C3H10NO3P (P21); DFT-HSE06; computed energy gap 7.47 eV
monoclinic Pr3Si2O7Cl3 (P21, monoclinic); DFT-HSE06 (remark: 4f levels left out); computed energy gap 6.34 eV
triclinic FrZnVP6O18 (P1, triclinic); DFT-HSE06; computed energy gap 3.47 eV
TlAc2CoO6 (P4mm); DFT-HSE06; computed energy gap 2.51 eV